Simulation summary

interstitial C near the interface of SiO2 on 4H-SiC(1-100), 0.6 Å into the amorphous SiO2 from interface 2, bonded to 1 C + 1 O at charge +2, bonded to 1 C + 2 Si at charge -2 by TASK (remark: one site in one model; one charge is only metastable; not converged with the cell's size; the same calculation in HSE06 missed its lab check) => transition level above valence band of 4H-SiC (-1/-2) 3.01 eV